At the r²SCAN level, monoclinic Ca$_3$Ni$_2$Ga$_3$ intermetallic [C2/m] shows a lattice parameter along the a axis of 16.17 Å, a lattice constant b of 4.099 Å, a lattice parameter c of 5.120 Å, a ρ$_{calc}$ of 4.425 g/cm3, an average nearest-neighbour interatomic distance of 2.635 Å and a conventional unit-cell parameter β of 99.02 °. At the PBEsol level, monoclinic Y$_6$CoNiTe$_2$ (yttrium cobalt nickel telluride) [Pm] shows a calculated band gap of 0.00 eV. At the PBEsol level, the (100) face of tetragonal Mg$_2$Sn$_5$ intermetallic [P4/mbm] (d$_{slab}$ = 5.2 Å) shows an average nearest-neighbour interatomic distance of 2.902 Å, a distance between the top and bottom atomic planes of the slab of 4.915 Å and a shortest interatomic distance of 2.885 Å. At the r²SCAN level, a neutral V$_{\mathrm{In}}$ center (4-fold site) in rhombohedral CuBiIn$_4$Se$_8$ (copper bismuth indium selenide) [R3m] (supercell of 28 atoms) shows a mean outward relaxation of the nearest neighbours around the defect of -0.048 Å and a largest atomic shift in the host crystal of 0.259 Å. According to PBEsol, the (100) surface of Na2LiPSe4 [I-4] (10.7 Å film) has an IP of 5.42 eV. At the PBEsol level, an Ag$_{\mathrm{Zn}}$ center in tetragonal ZnIn$_2$GeN$_4$ [I$\bar{4}$2m] (substituted fraction x = 1/4) shows a calculated E$_{LUMO}$ − E$_{HOMO}$ of 0.000 eV. At the HSE06 level, a monoclinic InGa$_3$N$_2$Sb$_2$(010) slab [Cm] (d$_{slab}$ = 3.8 Å) shows a calculated lowest direct band-gap energy E$_{dir}$ of 2.605 eV. At the MACE-MPA-0 (machine-learned potential) level, the (110) surface of NbMo4 [I4/m] (15.0 Å film) shows an E$_{surf}$ of 3.17 J m⁻². According to HSE06, the (100) face of orthorhombic V$_3$Ru$_5$ intermetallic [Pbam] (d$_{slab}$ = 10.4 Å) has a calculated band gap of 0.00 eV. According to r²SCAN, rhombohedral Mg$_3$Hf$_2$ intermetallic [R$\bar{3}$m] has a DOS within ~0.4 eV of E$_F$ of 0.582 states/eV per atom. According to HSE06, a neutral V$_{\mathrm{O}}$ center (site 7 of 8) in monoclinic Al$_2$TaNbO$_8$ (aluminum tantalum niobium oxide) [Cm] (36-atom host supercell, chemical potentials taken from the elemental phases) has a ΔE$_f$ of 6.74 eV. At the PBEsol level, the (100) face of monoclinic ZrTi$_2$Nb$_6$ intermetallic [C2/m] (d$_{slab}$ = 9.6 Å) shows an E$_{surf}$ of 2.59 J m⁻². According to r²SCAN, an orthorhombic Cd$_2$ZnSeTe$_2$(010) slab [Cmc2$_1$] (d$_{slab}$ = 7.6 Å) has an E$_{surf}$ of 0.27 J m⁻². According to HSE06, P substituting for Ga in Ga2S2Te [I41md] (1 in 12) has a substitution energy of 2.64 eV. According to LDA, the (010) face of orthorhombic HfNiGe (hafnium nickel germanide) [Pnma] (d$_{slab}$ = 7.7 Å) (remark: doubtful: it includes the strain energy of another functional's geometry) has an E$_{surf}$ of 2.55 J m⁻². At the r²SCAN+rVV10 level, hexagonal MgRh$_2$ intermetallic [P6$_3$/mmc] shows a DOS within ~0.4 eV of E$_F$ of 0.735 states/eV per atom.